Computed values

| Crystal | Symmetry | Functional | Result |
|---|---|---|---|
| Bi4I | #12 | r2SCAN+rVV10 | stiffness matrix element C11 41.0 GPa; stiffness matrix element C12 22.2 GPa; stiffness matrix element C13 20.1 GPa; stiffness matrix element C22 56.0 GPa; stiffness matrix element C23 15.1 GPa; stiffness matrix element C33 58.4 GPa |
| RhPt5 | #12 | r2SCAN | density of states at the Fermi energy 1.24 per eV per atom |
| Rb4Au2O | I4/mmm | r2SCAN | computed min. direct gap (incl. SOC) 0.60 eV |
| Rh2Ir3 | #139 | r2SCAN | C_abs/V of a small sphere in water (400–700 nm) 6.4 μm²/μm³; C_abs/V of a small sphere in water (700–1350 nm) 1.7 μm²/μm³ |